DFT results

EAM (force field) gives gamma TiAl a relative energy E_rel vs. the CuPt-type polymorph of -99.37 meV/atom. PET-OMat-S (machine-learned potential) predicts that IrCu [Pm-3m] has a relative energy E_rel vs. the CuPt-type polymorph of 219.2 meV/atom.